Simulation summary

compound & symmetry & case & functional & volume per atom [A^3/atom] \\
\hline
Sn3SiO8 & Cmmm, No. 65 & uniaxial strain ∥ [001]: +3% & DFT-PBE & 11.5 \\